Simulation summary

LiLa2CuO2S2 (P-4m2), under biaxial strain of +1.6% in the (100) plane by AM05 => mean electronic relative permittivity 6.403, long-wavelength refractive index (mean over directions) 2.530
Rb2TaNbS6 (Imm2) by r2SCAN => mean electronic relative permittivity 5.380, long-wavelength refractive index (mean over directions) 2.319
MgCdZn2S4 (I-42m) by PBEsol => mean electronic relative permittivity 5.588, long-wavelength refractive index (mean over directions) 2.364
NaLa2TaO6 (R3) by r2SCAN => mean electronic relative permittivity 4.157, long-wavelength refractive index (mean over directions) 2.039, birefringence (extraordinary less ordinary index) -0.063
NaAcSbH (P-6m2) by PBEsol (remark: doubtful) => mean electronic relative permittivity 11.67, long-wavelength refractive index (mean over directions) 3.416
Sb3AsO2S4 (Cm) by r2SCAN+D3(BJ) (remark: doubtful) => mean electronic relative permittivity 10.55, long-wavelength refractive index (mean over directions) 3.248
MgGa2Te2Se2 (C2) by r2SCAN => mean electronic relative permittivity 6.757, long-wavelength refractive index (mean over directions) 2.599
LiLa2AuO2Te2 (P-4m2), in the LiLa2AuO2Se2 lattice by PBEsol (remark: doubtful) => mean electronic relative permittivity 9.300, long-wavelength refractive index (mean over directions) 3.050
K2Ba2BiSb (P-4m2), superlattice with 1/1 periodicity by PBEsol (remark: doubtful) => mean electronic relative permittivity 6.549, long-wavelength refractive index (mean over directions) 2.559
Sr3Al2As4 (C2/c), +1.5% biaxial strain in the (100) plane, other dimensions held by PBEsol (remark: doubtful) => mean electronic relative permittivity 9.559, long-wavelength refractive index (mean over directions) 3.092
Mg2PbGeN4 (Pmn21) by r2SCAN (remark: doubtful) => mean electronic relative permittivity 6.377, long-wavelength refractive index (mean over directions) 2.525
In6WO12 (R-3), -3.6% uniaxial strain parallel to [0001] by EV93 => mean electronic relative permittivity 4.834, long-wavelength refractive index (mean over directions) 2.199, birefringence (extraordinary less ordinary index) -0.073
Cs2MgPbSe2S2 (C2) by PBEsol (remark: doubtful) => mean electronic relative permittivity 5.491, long-wavelength refractive index (mean over directions) 2.343
Zn4SiGeO8 (F-43m) by PBEsol => mean electronic relative permittivity 4.320, long-wavelength refractive index (mean over directions) 2.078, birefringence (extraordinary less ordinary index) 0.000
Si2GeO6 (Cm) by r2SCAN => mean electronic relative permittivity 3.366, long-wavelength refractive index (mean over directions) 1.835
strontium trisulfide (SrS3) (Aea2) by r2SCAN+D3(BJ) (remark: doubtful) => mean electronic relative permittivity 4.955, long-wavelength refractive index (mean over directions) 2.226